Computed values

reaction tmm* + O* → CH2C(CH)CH2* + OH* on Mo(111), tmm: trimethylenemethane by rev-vdW-DF2 -> transition-state C–H bond length for the bond being broken 1.53 angstrom, length of the forming H-O bond in the transition state 1.19 angstrom, abs(ν<sub>imag</sub>) at the TS, rigid slab 1304 cm⁻¹, q<sub>Bader</sub>(ads) at the TS -1.98 e, ZPE correction to E<sub>a</sub>,fwd -0.16 eV